Calculated properties

Calculations on ordered In₀.₅Sc₀.₅N [P4̄m2] with PBEsol yield a static ε_r of 12.3.
With PBE, we obtain for magnesium sulphide [Fm3̄m] (on the lattice of MgSe) a static ε_r of 53.2. When unstrained MgS (rock salt, Fm-3m) is measured, the static permittivity is 11.
Calculations on RbNaTiF₆ [F4̄3m] with PBE yield a static ε_r of 5.9.
Calculations on tungsten dinitride [P6₃/mmc] with PBEsol yield a static ε_r of 13.9.
With PBEsol, we obtain for ScMg₂Se₃F [P6̄m2] (-3% biaxial strain in the (0001) plane) (remark: doubtful) a static ε_r of 19.0.
Calculations on TiSi₂C₃ [I4̄m2] (-2% biaxial strain in the (001) plane) with PBE (remark: doubtful) yield a static ε_r of 16.3.
With PBEsol, we obtain for SrAgSF [P4/nmm] (-3.6% uniaxial strain along [001]) (remark: doubtful) a static ε_r of 17.1.
With PBE, we obtain for Na₂HCl [R3̄m] (+1% biaxial strain in the (10-10) plane) a static ε_r of 10.9.